Simulation summary

MnS in R-3m, (0001)-plane biaxial strain: -1.6% by DFT (PBEsol) -> total magnetic moment per atom 0.00 μB per atom